Computed values

According to PBEsol on HSE06 geometries, a zirconium–carbon defect pair (ZrHf–CO) in baddeleyite-type HfO$_2$ (charge +3, spin 1/2, on the O site with 3 Hf at a mean 2.08 Å, about C1 symmetry, nucleus: Hf with 6 O at 2.06 to 2.19 Å and 1 C at 2.31 Å, 2.31 Å from the atom with the most spin) (remark: the isotropic part lacks core polarization) has a ¹⁷⁷Hf Fermi contact hyperfine interaction of 13.4 MHz and a ¹⁷⁷Hf dipolar HFC A$_{dip}$ (A∥ = A$_{iso}$ + 2A_dip) of 10.3 MHz.